{"compound": "Si3H8* → SiH3SiHSiH3* + H*, Ni/Si-terminated NiSi(111), 1.3 iPr-amd nm⁻² precoverage", "system": "1.54 nm² cell, iPr-amd: N,N'-diisopropylacetamidinate", "method": "optB88-vdW//rev-vdW-DF2", "remark": "not checked against measurements; an adsorbed state may be short-lived; only a state on top of the layer, and a chemisorbed one may have been missed; it may split as it lands", "reaction energy (each species adsorbed separately) [eV]": -1.10}
{"compound": "the reaction CH2C(O)CHCO* → CH2C(CH)O* + CO* on Pt(111)", "method": "RPBE//rev-vdW-DF2", "remark": "not checked against measurements", "reaction energy (each species adsorbed separately) [eV]": -0.73}